Simulation summary

- substrate-free HfO2 film with a thickness of 8 cation layers, cut parallel to the (011) plane of the polar Pca21 crystal, polar axis [001], HF-covered surfaces (3 HF/37 Å² each): r²SCAN+rVV10 (remark: not checked against measurements; sensitive to the arrangement of H; the k-mesh can miss a band edge) ionisation energy EI on the P+ side 6.02 eV, ionization energy of the negative polar surface 7.78 eV, E_vac − E_CBM at the positive polar face 2.56 eV, χ (P⁻ surface) 4.32 eV, computed VBM–CBM gap (counting any surface states) 3.5 eV